Bi2K3S6Sc (space group P-3m1) | r²SCAN+rVV10 | theoretical density 4.21 g/cm³ | energy above the convex hull of competing phases 20 meV per atom | cohesive energy 3.84 eV per atom
vacancy-ordered double perovskite Cl6Cs2Sn (space group Fm-3m) | r2SCAN meta-GGA | theoretical density 3.44 g/cm³ | cohesive energy 3.18 eV per atom
BBe7FeGa (space group R-3m) | DFT (PBEsol) | theoretical density 3.92 g/cm³ | energy above the convex hull of competing phases 241 meV per atom | total DOS at the Fermi energy 0.24 per eV per atom
Br6CsLiZn2 (space group P1) | r²SCAN+rVV10 | theoretical density 4.15 g/cm³ | energy above the convex hull of competing phases -11 meV per atom | cohesive energy 2.87 eV per atom